Computed values

tetragonal Ba2SrMgO (P4/mmm)
functional: r²SCAN+rVV10
states at the Fermi level: 0.45 per eV per atom